First-principles data

At the DFT (r2SCAN) level, Zr2Zn3In (space group Fmmm) shows a number of electrons in occupied 5p states per In atom of 3.0 and an occupied In 5p band center relative to the Fermi level of -2.66 eV.
At the r2SCAN+U level, AgNiPdF6 (space group P4_2nm) shows a number of electrons in occupied 4d states per Ag atom of 9.5, an occupied Ag 4d band center relative to the Fermi level of -2.36 eV, a number of electrons in occupied 3d states per Ni atom of 8.1, an occupied Ni 3d band center relative to the Fermi level of -2.94 eV, a number of electrons in occupied 4d states per Pd atom of 8.2 and an occupied Pd 4d band center relative to the Fermi level of -2.20 eV.
At the DFT (r2SCAN) level, Ca3Pt5Ga6 (space group Pmmn) shows a number of electrons in occupied 5d states per Pt atom of 9.1, an occupied Pt 5d band center relative to the Fermi level of -3.55 eV, a number of electrons in occupied 4s states per Ga atom of 1.3, an occupied Ga 4s band center relative to the Fermi level of -6.75 eV, a number of electrons in occupied 4p states per Ga atom of 2.3 and an occupied Ga 4p band center relative to the Fermi level of -3.49 eV.
According to DFT (r2SCAN), La5CS4 (space group I4/m) has a number of electrons in occupied 5d states per La atom of 2.0, a number of electrons in occupied 4f states per La atom of 0.2, an occupied La 4f band center relative to the Fermi level of -2.51 eV, a number of electrons in occupied 2p states per C atom of 3.2, an occupied C 2p band center relative to the Fermi level of -1.62 eV and a number of electrons in occupied 3p states per S atom of 4.5.
According to DFT (r2SCAN), Ti8Mo2Ir (space group C2/m) has a number of electrons in occupied 3d states per Ti atom of 2.9, an occupied Ti 3d band center relative to the Fermi level of -1.47 eV, a number of electrons in occupied 4d states per Mo atom of 5.5, an occupied Mo 4d band center relative to the Fermi level of -1.89 eV, a number of electrons in occupied 5d states per Ir atom of 7.9 and an occupied Ir 5d band center relative to the Fermi level of -3.53 eV.
According to DFT (r2SCAN), RbPO2F2 (space group Pnma) has a number of electrons in occupied 4p states per Rb atom of 6.0, a band center ε_4p − E_VBM of occupied Rb states of -7.61 eV, a number of electrons in occupied 3p states per P atom of 1.1, a band center ε_3p − E_VBM of occupied P states of -4.46 eV, a number of electrons in occupied 2p states per O atom of 5.0 and a band center ε_2p − E_VBM of occupied O states of -1.52 eV.
According to DFT (r2SCAN), Y2Ir3AlSi4 (space group P-4m2) has a number of electrons in occupied 3p states per Si atom of 2.8 and an occupied Si 3p band center relative to the Fermi level of -4.15 eV.
At the DFT (r2SCAN) level, CuGaZrSe3 (space group Cmcm) shows a number of electrons in occupied 3d states per Cu atom of 9.7, a band center ε_3d − E_VBM of occupied Cu states of -2.63 eV, a number of electrons in occupied 4s states per Ga atom of 1.9, a band center ε_4s − E_VBM of occupied Ga states of -4.23 eV, a number of electrons in occupied 4p states per Ga atom of 1.0 and a number of electrons in occupied 4d states per Zr atom of 2.8.
According to DFT (r2SCAN), TmPt2Sn (space group P63/mmc) has a number of electrons in occupied 5p states per Sn atom of 2.8 and an occupied Sn 5p band center relative to the Fermi level of -3.75 eV.
At the r2SCAN+rVV10 level, C16H11NO2 (space group P-1) shows a number of electrons in occupied 2p states per N atom of 3.6 and a band center ε_2p − E_VBM of occupied N states of -3.74 eV.
At the DFT (r2SCAN) level, CrPd9Sn2 (space group P4/mmm) shows a number of electrons in occupied 3d states per Cr atom of 4.8, an occupied Cr 3d band center relative to the Fermi level of -1.80 eV, a number of electrons in occupied 4d states per Pd atom of 9.4, an occupied Pd 4d band center relative to the Fermi level of -2.78 eV, a number of electrons in occupied 5s states per Sn atom of 1.4 and an occupied Sn 5s band center relative to the Fermi level of -7.76 eV.
At the DFT (r2SCAN) level, MgHfPd2Cu2Al2 (space group P-4m2) shows a number of electrons in occupied 3p states per Al atom of 2.8 and an occupied Al 3p band center relative to the Fermi level of -3.24 eV.